Simulation summary

r2SCAN+rVV10 gives tetragonal AlPS$_4$ (P$\bar{4}$2c, No. 112) a shear modulus of 11 GPa and a Young's modulus of 28 GPa.